Simulation summary

| Compound | Symmetry | System | Method | Result |
|---|---|---|---|---|
| WRu2Ni | P4/mmm | -1% uniaxial strain along [001] | optB86b-vdW | volume 13.3 Å³/atom |
| LiNbOsPb | F-43m | - | r2SCAN | electron effective mass m* 0.42 m0 |